Calculated properties

We ran DFT-PBEsol on Ta2NbPO10 (Cm) and found that its mean distance between the phosphorus site and the 5 closest atoms is 1.677 Å.